Computed values

[LDA] TaNbC2 (P-6m2), at 5 GPa, started as P3m1: cell volume per atom = 12.5 A^3/atom